First-principles data

Ir(111)-(2×2) with 0.25 ML of O in fcc sites, C atom (bonded to O, and to Ir of the surface) of intact adsorbed Mo(CO)6, θ = 0.98 nm⁻² by RPBE ΔSCF on r2SCAN+rVV10 geometries (remark: its lab check passed, but had no case like this; partly dissociated, with a bond stretched by over 18%; at best metastable, as a reacted form is lower; a bond of the surface opens) -> EB(C 1s) (EF = 0, calibrated to one experimental line) 285.95 eV
dehydrated a-SiO2 (strained, exposed Si sites, 1.4 free OH nm⁻²), C atom (in C6H18MoN3; bonded to 3 H and N; one of 6 alike) of reacted Mo(NMe2)4 (split into C6H18MoN3 (on O) and C2H6N (on Si)), θ = 0.69 nm⁻² by r2SCAN ΔSCF on r2SCAN+rVV10 geometries (remark: its lab check passed, but had no case like this; one small patch, and a learned potential made the glass; the surface is metastable, as it has a lower form; other products may be lower) -> C 1s BE (vs. E_vac of the adsorbate-free surface, one-point calibration to experiment) 290.51 eV